First-principles data

r2SCAN run on rhombohedral cobalt chromium telluride Co2CrTe6 (R3, #146) finished: electrons per atom (filled shells, Te 5p) = 4.2, band centre from the Fermi level (filled shells, Te 5p) = -3.20 eV
r2SCAN run on tetragonal K2AgAsO4 (I-4, #82) finished: electrons per atom (filled shells, As 4p) = 1.2, band centre from the valence band top (filled shells, As 4p) = -5.19 eV, electrons per atom (filled shells, O 2p) = 5.1, band centre from the valence band top (filled shells, O 2p) = -2.96 eV